Calculated properties

## strontium rhenium fluoride SrReF6 (Fm-3m, cubic), (0 0 1) facet, 13.0 Å film
HISS results
maximum local spin moment: 1.844 μB

## yttrium palladium gallium germanide Y2Pd4Ga3Ge (P-4m2, tetragonal), neutral palladium monovacancy (V_{Pd}) (site 2 of 3), 30-atom cell, from the pure elements
DFT (PBEsol) results
E_form: 1.8 eV

## intermetallic YIrZn (Cmcm, orthorhombic), (1 0 0) facet, 6.2 Å film
DFT (PBEsol) results
vacuum work function: 3.7 eV

## intermetallic RuRh3Co5 (Fmm2, orthorhombic)
DFT (r2SCAN) results
enthalpy of formation: 0.1 eV atom⁻¹

## Ca2Ga7Ge (P-4m2)
DFT (r2SCAN) results
cell length a: 4.404 Å
c-axis length: 10.40 Å

## tungsten molybdenum oxide WMoO6 (Pm, monoclinic)
DFT-LDA results
harmonic mean of the directional hole effective masses: 1.723 m₀

## Pb4SSe3 (Imm2, orthorhombic), neutral lead-on-selenium antisite defect (Pb_{Se}) (site 2 of 2), 32-atom cell
DFT (PBEsol) results
remark: doubtful
total spin magnetic moment of the cell: 0.254 μB
maximum local spin moment: 0.045 μB

## intermetallic Ag6Al (I4/mmm, tetragonal), (1 0 1) facet, 8.7 Å film
EAM (force field) results
γ_surf: 1.1 J m-2

## strontium calcium yttrium sulfide SrCaY4S8 (R3m, rhombohedral), neutral sulfur monovacancy (V_{S}) (next to 1 Ca, 1 Sr and 2 Y), 28-atom cell
DFT (r2SCAN) results
mean outward NN displacement Δr around the defect: -0.103 Å
max. displacement of host atoms: 0.342 Å

## HfTi2GeO8 (Cm, monoclinic), titanium-site indium (In_{Ti}) (5-fold site), 1 in 6
hybrid DFT (HSE06) results
substitutional energy: 6.6 eV

## cobalt nickel copper silicide CoNiCuSi (F-43m, cubic), neutral silicon-on-nickel antisite defect (Si_{Ni}), 32-atom cell, from the pure elements
PET-OMat-S (machine-learned potential) results
E_form: 1.6 eV

## GaB2P3 (Imm2, orthorhombic), (1 0 0) facet, 8.4 Å film
N12 results
remark: doubtful: it includes the strain energy of another functional's geometry
γ_surf: 1.1 J m-2

## HgGeS (P3m1, trigonal), (11-20) facet, 7.1 Å film
DFT (PBEsol) results
γ_surf: 0.2 J m-2

## tantalum niobium nitride Ta2NbN3 (P63/mmc, hexagonal), neutral boron interstitial (B_{i}), 48-atom cell, from the pure elements
DFT (r2SCAN) results
E_form: 3.3 eV

## lanthanum silver copper germanide LaAgCuGe2 (I-4m2, tetragonal)
DFT (PBEsol) results
volume: 19 Å³ per atom

## MoWCoNi4Cu (I4mm)
DFT (PBEsol) results
volume: 12 Å³ per atom

## rubidium silver arsenide Rb5AgAs2 (R-3m, rhombohedral)
DFT-LDA results
remark: doubtful: the gap is so narrow that the bands may be inverted
conduction-band effective mass: 0.14 m₀

## intermetallic TiNb (P4/nmm, tetragonal), (0 0 1) facet, 19.3 Å film
DFT-LDA results
density of states within about 0.2 eV of the Fermi energy: 1.584 states/eV per atom

## cesium platinum mercury bromide Cs2PtHgBr6 (I4/mmm, tetragonal), (1 0 0) facet, 3.9 Å film
DFT (r2SCAN) results
E_vac − E_VBM: 5.6 eV

## barium yttrium boride BaYB12 (Fm-3m, cubic), neutral yttrium monovacancy (V_{Y}), 56-atom cell
DFT (r2SCAN) results
density of states within about 0.4 eV of the Fermi energy: 0.049 states/eV per atom

## cesium sodium tungsten fluoride Cs2NaWF6 (Fm-3m, cubic), neutral native sodium interstitial (Na_{i}), 30-atom cell
DFT (r2SCAN) results
max. displacement of host atoms: 0.655 Å

## intermetallic Mg2Pd5Al (Pbam, orthorhombic), (1 0 0) facet, 8.1 Å film
PET-OMat-S (machine-learned potential) results
γ_surf: 1.4 J m-2

## silver iron tin selenide Ag2FeSnSe4 (Pmn21, orthorhombic), tin-site vanadium, 1 in 4
DFT (PBEsol) results
total spin magnetic moment of the cell: 1 μB
maximum local spin moment: 3.043 μB

## intermetallic La4Ag3Sn (I4/mmm, tetragonal), tin-site aluminum (Al_{Sn}), 1 in 4
DFT (r2SCAN) results
cell length a: 5.434 Å
c-axis length: 15.47 Å
average bond length at the dopant site (8 nearest neighbors): 3.300 Å
ΔV_atom/V_atom: -0.660 %

## LaCoPO (P4/nmm, tetragonal), (1 0 0) facet, 3.9 Å film
DFT (PBEsol) results
average nearest-neighbour interatomic distance: 2.166 Å
distance between the top and bottom atomic planes of the slab: 2.694 Å
smallest interatomic separation: 2.077 Å

## intermetallic RuIr (I41/amd, tetragonal), (1 1 0) facet, 8.1 Å film
PET-MAD-S 1.6 (machine-learned potential) results
γ_surf: 3.1 J m-2

## Nb6CP2 (C2/m, monoclinic)
SevenNet-l3i5 (machine-learned potential) results
volume: 16 Å³ per atom

## intermetallic Fe2Pt3Ni3 (F222, orthorhombic), neutral nickel-on-platinum antisite defect (Ni_{Pt}) (next to 4 Fe, 4 Ni and 4 Pt), 32-atom cell
HSEsol results
maximum local spin moment: 3.667 μB

## LaPtBi (P63mc), neutral Pt vacancy, 54-atom cell
DFT (r2SCAN) results
mean outward NN displacement Δr around the defect: -0.094 Å
max. displacement of host atoms: 0.439 Å

## CuSi2P3 (Cm, monoclinic)
DFT (PBEsol) results
K_0: 105 GPa

## D022 VAl3, aluminum-site antimony (Sb_{Al}) (site 2 of 2), 1 in 27
OFR2 results
remark: doubtful: the average over energy may be far from the value at the Fermi level itself, and can even change the other way
density of states within about 0.4 eV of the Fermi energy: 0.382 states/eV per atom

## Rb2MgCl2Br2 (I4/mmm, tetragonal)
vdW-DF-cx results
computed minimum direct energy gap: 4.552 eV